We ran our DFT code (r2SCAN) on 4H-SiC, doped with 10^20.4 cm⁻³ Al, grown at 1350 °C with anion share 1 and 10^−1 bar of hydrogen (remark: hydrogen from H2 or its compound with the anion, whichever gives it the lower chemical potential) and found that its decimal logarithm of the hole number density per cubic centimetre is 20.40, its acceptor ionization energy is 0.160 eV, its compensating charge density (log10 of the value in cm⁻³) is 16.42 and its chemical-potential supersaturation is 0.525 eV.
When SnSe with Na impurities at 10^20.4 cm⁻³, grown at 500 °C under conditions corresponding to 1 on a scale from anion-poor (0) to anion-rich (1) is calculated with VASP (PBEsol with hybrid band edges) (remark: in holes, at the solubility limit), the doping limit in cm⁻³ (log10) is 20.05.
We ran our DFT code (PBEsol) on model 136554 of the silicon (001) surface with 1 bromine, 1 phosphorus and 1 silicon atoms added and found that its energy change from the start is -1.17 eV.
When trigonal Li4Be2CO2 in P-3m1, #164 is calculated with r2SCAN, the mean atomic volume is 7.5 A^3/atom.
We ran PBE on the (10-11) surface plane of hexagonal BaPt2 in P6/mmm, #191 and found that its E_vac − EF is 3.76 eV.
We ran RPBE on cubic PtCu in Pm-3m, #221 (compare: structure) and found that its GGA-RPBE energy gap is 0.00 eV.
We ran PBE on Pt3Be2Pb in P6/mmm and found that its net magnetic moment μ is 0.00 μB per atom.
We ran r2SCAN on orthorhombic Mg4Rh3PtGa in Amm2, #38 and found that its mean atomic volume is 15.2 A^3/atom.
When the −2%-strained heterostructure on GaN with the barrier sequence (AlN)_10(GaN)_1, a top contact of MoN and In incorporated in channel plane 2 is calculated with our DFT code (LDA) (remark: planes in order from the GaN), the areal carrier density is 32.1 10¹²/cm², the smallest buckling of any nitride plane is 0.57 Å, the depth of the confined electron gas is 3.43 Å and the subband spacing is 1.09 eV.
When the (001) surface plane of monoclinic CaAcTeI3 in P2_1/m, #11 is calculated with r2SCAN+rVV10, the ionization energy is 6.08 eV.
We ran r2SCAN+rVV10 on orthorhombic LaBS3 in Pna2_1, #33 and found that its mean atomic volume is 20.9 A^3/atom.
When germanium–silicon with 15% silicon content, grown at 575 °C and doped with gallium to 10^19.8 atoms/cm³ is calculated with our DFT code (r2SCAN), the decimal logarithm of the hole number density per cubic centimetre is 19.80 and the chemical-potential supersaturation is -0.444 eV.
We ran PET-OMat corrected by r2SCAN, by classical dynamics on CaCeBi2O6 in P2/m (element: O, temperature: 1200, vacancies: 2) and found that its log₁₀ D*(O) (value or upper bound, 1200 K, 2% O vacancies, MD with a DFT-corrected MLIP) is -5.33 cm²/s, its logarithm of the oxygen ion conductivity (or its upper limit) at 1200 K with 2% vacancies on the oxygen sublattice is 0.12 log₁₀ of S/cm and its activation energy for O diffusion with 2% O vacancies from MD with a DFT-corrected potential is 0.57 eV.
When the (102) surface plane of tetragonal TbCuAs2 in P4/nmm, #129 is calculated with learned potential, on a structure that it relaxed and DFT didn't, the H adsorption energy from a machine-learned potential (structure relaxed with the same potential) is -0.28 eV, the E_ads(CH3) from MLIP relaxation is 0.30 eV and the ΔE_ads(H) − ΔE_ads(CH3) (MLIP energies, MLIP-relaxed geometry) is -0.58 eV.
We ran RPBE against the same mixture on monoclinic Ra5Sc4O11 in Cc, #9 (compare: mixture) and found that its energy above the competing-phase mixture (RPBE) is 12 meV/atom.
When rhombohedral Ba2SrPt2 in R-3, #148 is calculated with r2SCAN, the mass density is 7.64 g/cm^3, the energy above the convex hull of competing phases is 6 meV/atom, the cohesion energy is 4.23 eV atom⁻¹ and the N(EF) is 0.44 per eV per atom.
When the (0001) surface plane of trigonal TlGeCl7 in P-3, #147 is calculated with HSE06, with the vacuum from r2SCAN+rVV10, the ionisation energy calculated with HSE06 is 8.90 eV and the hybrid-functional (HSE06) electron affinity at the most stable facet is 5.19 eV.
We ran r2SCAN on tetragonal PuNiSi3 in I4mm, #107 and found that its net magnetic moment μ is 1.04 μB per atom.
When hexagonal BaCuAs in P6_3/mmc, #194 is calculated with r2SCAN+rVV10, the E_form is -0.91 eV atom⁻¹.
We ran our DFT code (PBE) on Ir Σ5(310) GB + O and found that its grain boundary formation energy is 0.515 J m-2, its ΔE_seg is -1.54 eV per solute, its segregation energy of the least strongly bound solute atom is -1.54 eV and its GB expansion is 0.709 Å.
When Lu3Si5/Si (doping 3 × 10²⁰ cm⁻³) is calculated with our DFT code (r2SCAN), the n-type Schottky barrier height is 0.0320 eV, the depth of the Fermi energy within the bands of the slab itself is 0.00 eV and the log10 of ρc for the n-type contact is -9.38 Ω cm².
We ran r2SCAN+rVV10 on the (105) surface plane of tetragonal CsPt2Sb2 in I4/mmm, #139 (remark: perhaps lowered by a distortion) and found that its surface formation energy is 0.47 J m-2.
We ran r2SCAN on tetragonal BaPrFe2Si6 in P4mm, #99 and found that its mean atomic volume is 17.8 A^3/atom.
When the (001) surface plane of monoclinic Pt7Au2Cd3 in P2/m, #10 is calculated with PBE, the surface formation energy is 1.02 J m-2.
When tetragonal Ba3Er2O5Te in P4/mmm, #123 is calculated with r2SCAN, the mass density is 6.96 g/cm^3 and the energy above the convex hull of competing phases is 7 meV/atom.
When magnesium-doped CuAlO2 with a dopant concentration of 10^20.6 cm⁻³, annealed at 600 °C after growth at 910 °C, an anion share of 0.7, a copper share of 1 and a hydrogen partial pressure of 10^0 bar is calculated with our DFT code (r2SCAN) (remark: hydrogen from H2 or its compound with the anion, whichever gives it the lower chemical potential), the decimal logarithm of the hole number density per cubic centimetre is 19.00, the compensating charge density (log10 of the value in cm⁻³) is 12.56 and the chemical-potential supersaturation is -0.583 eV.
We ran PBE on the (001) surface plane of tetragonal ThGa in I4_1/amd, #141 and found that its E_vac − EF is 2.71 eV.
When KI in Cmcm is calculated with r2SCAN, the r2SCAN-calculated ε_inf is 2.96. Experiment gives KI (NaCl structure, Fm-3m) an electronic permittivity of 2.69 (square of refractive index).
We ran r2SCAN ΔSCF energy and orbital transition dipole, with a fixed refractive index on hexagonal BN with strain components (−0.5%, −0.5%) and with the B(0,1) and N(-1,-1) atoms each replaced by carbon and found that its τ_rad is 11.6 ns.
When CaPo in Fm-3m is calculated with r2SCAN+rVV10, the mass density is 6.02 g/cm^3, the energy above the convex hull of competing phases is -429 meV/atom and the cohesion energy is 3.96 eV atom⁻¹. In the lab, it shows a density of 6.04 g/cm³ (halite type).
We ran r2SCAN on rhombohedral Ba3(AsO4)2 (barium arsenate) in R-3m, #166 and found that its theoretical min. direct gap is 5.39 eV.
We ran r2SCAN+rVV10 on rhombohedral TiHCl in R-3m, #166 (remark: the magnetic order is undecided) and found that its net magnetic moment μ is 0.04 μB per atom.